Simulation summary

formula  space group  case  theory  wavenumber of the lowest-lying optical phonon at the Brillouin zone centre (negative if imaginary) [cm-1]
Ge$_{3}$Si$_{3}$N$_{8}$  P$\bar{6}$  (0001) biaxial strain, ε = +1%  PBE  137.7